DFT results

formula, symmetry, functional, result, experiment
Ba3SnO, Imma, HSE06, crystallographic density D_x 5.57 g/cm3; formation energy with respect to competing phases -52 meV/atom, -
BiTaO4, P2/c, r2SCAN, crystallographic density D_x 9.43 g/cm3; E_coh per atom 6.00 eV per atom, BiTaO4 (phase not stated): density 9.149 g/cm³ (from XRD lattice parameters)
Fe8Al3B6, Cmmm, r2SCAN, crystallographic density D_x 6.12 g/cm3; formation energy with respect to competing phases 46 meV/atom; E_coh per atom 5.26 eV per atom; total DOS at the Fermi energy 0.48 per eV per atom, -
In2SbTe, P4/mmm, r2SCAN, crystallographic density D_x 6.85 g/cm3; formation energy with respect to competing phases 114 meV/atom; E_coh per atom 2.65 eV per atom; total DOS at the Fermi energy 0.32 per eV per atom, -
NaPtGe, Pnma, r2SCAN, crystallographic density D_x 8.84 g/cm3; formation energy with respect to competing phases -2 meV/atom; E_coh per atom 4.07 eV per atom; total DOS at the Fermi energy 0.29 per eV per atom, -
PbBeF4, Pnma, r2SCAN, crystallographic density D_x 6.38 g/cm3; formation energy with respect to competing phases -32 meV/atom; E_coh per atom 4.73 eV per atom, -
K2TeCl4, P4/mmm, r2SCAN, crystallographic density D_x 2.56 g/cm3; formation energy with respect to competing phases 60 meV/atom; E_coh per atom 2.83 eV per atom, -
Y4SnGe3O14, R-3m, r2SCAN, crystallographic density D_x 6.02 g/cm3; formation energy with respect to competing phases 3 meV/atom; E_coh per atom 6.08 eV per atom, -
BAsO3, P213, r2SCAN, crystallographic density D_x 1.98 g/cm3; formation energy with respect to competing phases 13 meV/atom; E_coh per atom 5.41 eV per atom, -
TlPb3Te3I, Pm-3m, r2SCAN+rVV10, crystallographic density D_x 7.92 g/cm3; formation energy with respect to competing phases 166 meV/atom; E_coh per atom 2.96 eV per atom; total DOS at the Fermi energy 0.07 per eV per atom, -
Na3TlBr3Cl, Pm-3m, r2SCAN+rVV10, crystallographic density D_x 3.95 g/cm3; E_coh per atom 3.02 eV per atom, -
thortveitite-type In2Si2O7, -, r2SCAN+rVV10, crystallographic density D_x 5.05 g/cm3; formation energy with respect to competing phases -27 meV/atom; E_coh per atom 5.73 eV per atom, density 5112 kg/m³
SrBiO2Cl, Cmcm, r2SCAN+D3, crystallographic density D_x 6.17 g/cm3; formation energy with respect to competing phases -55 meV/atom, -
chalcopyrite BeSiP2, -, r2SCAN, crystallographic density D_x 2.46 g/cm3; formation energy with respect to competing phases -153 meV/atom; E_coh per atom 4.26 eV per atom, -
ThOs4P12, Im-3, r2SCAN, crystallographic density D_x 8.52 g/cm3; formation energy with respect to competing phases -29 meV/atom; E_coh per atom 5.38 eV per atom, -
Ca(SCN)2, C2/m, r2SCAN+rVV10, crystallographic density D_x 2.09 g/cm3; formation energy with respect to competing phases 239 meV/atom; E_coh per atom 5.25 eV per atom, -
orthorhombic CaSnO3, -, r2SCAN, crystallographic density D_x 5.55 g/cm3; E_coh per atom 5.27 eV per atom, "density 5.572 g/cm³ (perovskite type, X-ray cell volume)"
MgCdGeSe4, Pnma, r2SCAN, crystallographic density D_x 4.98 g/cm3; E_coh per atom 3.15 eV per atom, -
Bi2TeBr, R-3m, rev-vdW-DF2, crystallographic density D_x 7.35 g/cm3; formation energy with respect to competing phases 16 meV/atom, -
Ba2PtZnP2, P-6m2, r2SCAN, crystallographic density D_x 6.66 g/cm3; formation energy with respect to competing phases 79 meV/atom; E_coh per atom 4.03 eV per atom; total DOS at the Fermi energy 0.37 per eV per atom, -
BaHg2Bi, Fm-3m, r2SCAN+rVV10, crystallographic density D_x 10.21 g/cm3; formation energy with respect to competing phases 28 meV/atom; E_coh per atom 2.14 eV per atom; total DOS at the Fermi energy 0.64 per eV per atom, -
MgAu2O4, I4_1/a, r2SCAN, crystallographic density D_x 9.66 g/cm3; E_coh per atom 3.81 eV per atom, -
GeCl3, R-3, rev-vdW-DF2, crystallographic density D_x 2.44 g/cm3; formation energy with respect to competing phases 31 meV/atom, -
Na2CaGeO4, P2_12_12, r2SCAN, crystallographic density D_x 3.38 g/cm3; E_coh per atom 4.64 eV per atom, -